Simulation summary

compound; system; theory; remark; lower limit of log10 of the uptake rate on hydroxylated Si over that on SiOCH (250 °C); lower limit of log10 of the uptake rate on hydroxylated Si over that on SiOCH (350 °C); upper limit of log10 of the uptake rate on hydroxylated Si over that on SiOCH (250 °C); upper limit of log10 of the uptake rate on hydroxylated Si over that on SiOCH (350 °C)
Si(100)-(2×1), with one OH and one H on each dimer, and every OH on the same side of the row versus methylated amorphous SiO2 (a model of SiOCH), with 2.8 Si-CH3 and 1.4 OH per nm²; initial uptake of tricarbonyl(2,3-dimethylbutadiene)ruthenium with no inhibitor, partial pressure of the precursor: 10 Pa; transition-state theory on r2SCAN+rVV10 (no better than guessing on published processes); "this method missed its lab check on sticking probabilities; first steps on ideal surfaces, not a film's selectivity; one patch of a glass that a learned potential made; the limits are for a further step that takes 1 s or no time; the slab may have a lower form; this approach missed its lab check on selectivity; uptake on SiOCH may be too low"; -3.6; -2.7; 0.8; 2.1